Computed values

Compound, Space group, Case, Functional, Remark, Result
Ni16Ge15Te, Pm, -, r²SCAN, -, energy relative to competing phases 74 meV per atom; crystal binding energy relative to isolated atoms 4.40 eV/atom; density of states at the Fermi level 0.35 per eV per atom
Mo2CoGa3, "P4132, No. 213", -, r²SCAN, the magnetic order is undecided, magnetic moment 0.03 μB/atom
SnTe, P213, (110) surface, r2SCAN+rVV10, -, γ_surf 0.34 J m-2
Ba8O(O2)7, "C2/m, No. 12", -, r²SCAN, -, atomic volume 17.1 Å³/atom